Compound; System; Theory; Remark; Result
α-quartz SiO2(0001) surface with 9.7 geminal silanols/nm²; "band of the Si-O stretch of OH bonded to Si (mixed with the bend of OH bonded to Si; motion of the slab's own bonds; the lower in wavenumber of 2 such; one mode per cell) at the reacting site after the step O-H* + HfCl4 → O-HfCl3* + HCl, cell area 1.4 nm²"; PBEsol; the product may have lower forms; mean length of the stretching bonds 1.650 Å
NH2/NH-terminated β-Si3N4(0001) (6.0 NH2 nm⁻², 6.0 NH nm⁻²); band of the Si-N stretch of NH bonded to Hf and Si (one mode per cell) at the reacting site after the step N-Hf(NH2)(NEtMe)2* + NH3 → N-Hf(NH2)2(NEtMe)* + HNEtMe (earlier: Hf(NEtMe)4 binds at N-H and loses NEtMe as HNEtMe, then NH3 replaces the grafted group's NEtMe with NH2, releasing HNEtMe), cell area 1.5 nm²; rev-vdW-DF2; the product may have lower forms; mean length of the stretching bonds 1.717 Å
bare Ru(0001) surface; "band of the Co-C stretch of CH bonded to two C and Co (mixed with the skeletal bend at CH bonded to two C and Co; one mode per cell) at the reacting site after the step CoCp(CO)2 → Co(C5H5)(CO)* + CO*, cell area 1.0 nm²"; PBEsol; the product may have lower forms; mean length of the stretching bonds 2.066 Å
AlN(10-10) surface with each top-layer Al capped by one OH and each top-layer N by one H; "band of the symmetric Hf-N stretch of N bonded to two C and Hf (mixed with the rock of CH3 bonded to N; symmetric N-C stretch of CH3 bonded to N; one mode per cell) at the reacting site after the step O-H* + Hf(NMe2)4 → O-Hf(NMe2)3* + HNMe2, cell area 0.9 nm²"; r2SCAN+rVV10; the product may have lower forms; mean length of the stretching bonds 2.057 Å
W(110)-(2×1)-O with O in threefold hollows at half-monolayer coverage; "band of the antisymmetric W-O stretch of O bonded to Si and three W (the lower in wavenumber of 2 such; one mode per cell) at the reacting site after the step SiMe3(NMe2) → SiMe3* + NMe2*, cell area 1.1 nm²"; PBEsol; the product may have lower forms; mean length of the stretching bonds 2.257 Å
amorphous InGaZnO4 with 6.9 OH per nm²; band of the Ga-O stretch of OH bonded to Ga (one mode per cell) at the reacting site before the step O-SiH2(NEt2)* + H2O → O-SiH2(OH)* + HNEt2 (earlier: SiH2(NEt2)2 binds at O-H and loses NEt2 as HNEt2), 1.2 nm² cell; rev-vdW-DF2; one small patch, and a learned potential made the glass; mean length of the stretching bonds 1.841 Å
bare Ir(111) surface; "band of the Ir-C stretch of CH2 bonded to C and Ir (mixed with the skeletal bend at CH bonded to two C, Ir and Pt; skeletal bend at C bonded to three C and Pt; one mode per cell) at the reacting site after the step Pt(MeCp)Me3 → C9H15Pt* + H* (Pt(MeCp)Me3 dissociates at a C-H bond of the ring's methyl), cell area 1.0 nm²"; PBEsol; the product may have lower forms; mean length of the stretching bonds 2.120 Å
bare Au(111); band of the antisymmetric C-H stretch of CH3 bonded to N (4 modes per cell) at the reacting site after the step SiMe3(NMe2) → SiMe3* + NMe2*, 1.2 nm² cell; rev-vdW-DF2; "the real surface's full reconstruction is left out; the product may have lower forms"; mean length of the stretching bonds 1.108 Å
α-Al2O3(0001) (hydroxylated, bridging OH: 15.3 nm⁻²); "band of the O-H stretch of hydrogen-bonded OH bonded to two Al (the lower in wavenumber of 2 such; one mode per cell) at the reacting site after the step O-H* + O-HfCl3* → (O)2HfCl2* + HCl (earlier: HfCl4 binds at O-H and loses Cl as HCl), cell area 1.4 nm²"; r2SCAN+rVV10; the product may have lower forms; "mean length of the stretching bonds 0.969 Å; Cartesian force constant between the bond's two atoms (along the bond) 44.9 eV/Å²; hydrogen-bond length from H to Cl 2.29 Å"
otherwise H-terminated Si(110); band of the Ge-Si stretch of SiH3 bonded to Ge (one mode per cell) at the reacting site before the step SiH3* → SiH* + H2(g) (at two bonded surface atoms (Ge-SiH3 and Ge-H)), cell area 1.3 nm²; r2SCAN+rVV10; -; "mean length of the stretching bonds 2.391 Å; Cartesian force constant between the bond's two atoms (along the bond) 8.0 eV/Å²"
amorphous HfO2 with a surface OH density of 6.7 nm⁻²; "band of the O-H stretch of hydrogen-bonded OH bonded to two Hf (the higher in wavenumber of 2 such; one mode per cell) at the reacting site after the step O-H* + O-HfCl3* → (O)2HfCl2* + HCl (earlier: HfCl4 binds at O-H and loses Cl as HCl), cell area 1.2 nm²"; rev-vdW-DF2; "one small patch, and a learned potential made the glass; the product may have lower forms"; mean length of the stretching bonds 0.982 Å